First-principles data

1. ordered Cd0.75Zn0.25Se in Cm, (010) surface plane, 6.3 Å thick film: rSCAN (remark: doubtful: it includes the strain energy of another functional's geometry) surface energy γ 0.34 J m-2
2. GeSb2Se2Te2 in R3m: rev-vdW-DF2 second-order elastic constant C33 49.10 GPa, second-order elastic constant C44 31.26 GPa, polycrystalline Poisson's ratio ν (Hill average) 0.243
3. ZrGa3 in I4/mmm, aluminum substitutional on gallium (site 2 of 2), dopant: Al, 3.7%: r²SCAN a-axis lattice constant 3.886 Å, unit-cell edge length c 9.098 Å, average nearest-neighbor distance at the 12-coordinate dopant site 2.904 Å, change in cell volume per atom -0.098 %
4. SiGe in P-3m1, neutral Si-on-Ge antisite, 36-atom cell, Si-rich: SevenNet-0 (machine-learned potential) E_f 0.00 eV
5. Sc4C3N in Pm-3m: GGA-PBE DOS within ~0.4 eV of EF 0.577 states/eV per atom
6. MnFe2Ni3 in Pmmm: MEAM (force field) bulk modulus B 174 GPa
7. BNbO4 in I4_1/amd, (110) surface plane, 6.5 Å thick film: WC calculated bandgap 2.63 eV
8. zinc-blende cadmium selenide in F-43m, manganese substitutional on cadmium, 1 out of 16: GGA-PBE (remark: doubtful: it includes the strain energy of another functional's geometry) substitution energy 0.31 eV
9. ScIn3Al2N6 in P3m1, neutral nitrogen vacancy defect (next to 1 In and 3 Sc), calculated in a cell of 36 atoms: GGA-PBE net spin magnetization integrated over the cell 1 μ_B, largest atomic spin magnetic moment 0.118 μ_B
10. ullmannite nickel antimony sulfide, aluminum substitutional on nickel, 1 out of 8: PET-OMat-S (machine-learned potential) substitution energy 0.15 eV
11. body-centered cubic rubidium, substitutional barium atom, 1 out of 32: MACE-MPA-0 (machine-learned potential) substitution energy 0.57 eV
12. InGaPSb in R3m: MACE-MPA-0 (machine-learned potential) mean atomic volume 28.7 A^3/atom
13. YAl3P4 in Cm: GGA-PBEsol calculated bandgap 1.46 eV
14. SrTiO3 in P4mm, neutral Sr vacancy, 40-atom cell: GGA-PBE (remark: doubtful: the moment doesn't fit the electron count, so bands are partly filled on this k-mesh) calculated max. energy gap near EF 1.889 eV, calculated HOMO-LUMO energy gap ΔEHL 0.000 eV; vs measured: undoped SrTiO3 (cubic perovskite, Pm-3m): band gap = 3.2 eV
15. Cu4Al3 in R-3m, (11-20) surface plane, 6.7 Å thick film: GGA-PBEsol surface energy γ 1.36 J m-2
16. Si2GeC in P-4m2: PET-MAD-S 1.6 (machine-learned potential) maximum zone-centre vibrational frequency of the computational cell 648.9 cm^-1
17. Li2CuS2 in P-4m2, neutral sulfur vacancy defect, 30-atom supercell, -1.5% in-plane biaxial strain, (001)-oriented in the ordered crystal's frame: GGA-PBE DOS within ~0.4 eV of EF 0.431 states/eV per atom
18. ordered Mg0.2Zn0.8S0.2Se0.8 in R3m, neutral selenium vacancy defect (site 1 of 4), pure-element reservoirs, 30-atom supercell: SevenNet-0+D3(BJ) (machine-learned potential) E_f 3.92 eV
19. Ba2Sr2MoRuO8 in Amm2: LDA energy of mixing ΔE_mix (reference states: BaSrRuO4 and BaSrMoO4, both in space group I4mm) -65.75 meV per atom
20. ordered Mo0.5W0.5S2 in P-6m2, arsenic substitutional on sulfur (next to 3 W), 1 out of 16: MACE-MPA-0+D3(BJ) (machine-learned potential) substitution energy 1.71 eV
21. Heusler ScCu2In, (110) surface plane, 8.9 Å thick film: PET-MAD-S 1.6 (machine-learned potential) surface energy γ 1.38 J m-2
22. CoNiCu in I4mm, (110) surface plane, 3.5 Å thick film: GGA-PBEsol DOS within ~0.2 eV of EF 1.119 states/eV per atom, electron spin polarization in an energy window around EF -67.31 %, largest atomic spin magnetic moment 1.889 μ_B
23. ordered GaAs0.8Sb0.2 in R3m: GGA-PBE (remark: without LO-TO splitting) maximum zone-center phonon frequency (no LO-TO splitting) 255 cm^-1
24. ordered Zr0.5Ti0.5O2 in P2/c, neutral oxygen vacancy defect (next to 1 Ti and 2 Zr), pure-element reservoirs, 36-atom supercell: GGA-PBE (remark: doubtful: it includes the strain energy of another functional's geometry) E_f 5.85 eV
25. ordered K0.75Na0.25H in Pm-3m: GGA-PBE (remark: doubtful: the cell and its end members may not have kept one structure) energy of mixing ΔE_mix (reference states: NaH and KH, both in space group Fm-3m) 35.62 meV per atom
26. InGa4AlN6 in P3m1, neutral N vacancy (site 5 of 6), 36-atom cell: GGA-PBE (remark: doubtful) net spin magnetization integrated over the cell 0.440 μ_B, largest atomic spin magnetic moment 0.026 μ_B
27. half-Heusler TiNiSi, cobalt substitutional on nickel, dopant: Co, 12.5%: GGA-PBEsol a-axis lattice constant 5.517 Å, average nearest-neighbor distance at the 8-coordinate dopant site 2.370 Å, change in cell volume per atom 0.118 %
28. LiNiP, film with its surfaces parallel to the (100) planes, slab thickness of about 8 Å, indexed in the ordered cell, Li atoms nearest the surface replaced with Ag: GGA-PBE DOS within ~0.2 eV of EF 0.678 states/eV per atom
29. K4PtPd in R-3m: GGA-PBEsol (remark: doubtful) electron effective mass m* 0.43 m_e
30. boron arsenide, germanium substitutional on boron in a sheet, 1 out of 16: GGA-PBE (remark: doubtful) ionization potential 4.92 eV
31. Al2GeSiO7 in Cm: MACE-MPA-0 (machine-learned potential) ΔHf -2.71 eV per atom
32. TaTe4, (110) film, about 9 Å thick, with Se for the outermost Te: GGA-PBEsol DOS within ~0.2 eV of EF 0.433 states/eV per atom